Calculated properties

intermetallic MgLa2Zn3In4 (P-4m2), Zn_In^× (site 1 of 3), 30-atom cell, μ_i = μ_i(pure element) by PET-OMat-S (machine-learned potential) → formation energy 0.2 eV
GaSb (gallium antimonide), V_Ga^×, 32-atom supercell by PBEsol → calculated energy gap between occupied and unoccupied states 0.000 eV